DFT results

Within PBEsol, Ni₇PtSi₈ [P1̄] is found to have a bulk modulus of 186 GPa. Within r2SCAN, Sc2SnC [P63/mmc] is found to have a bulk modulus of 101 GPa.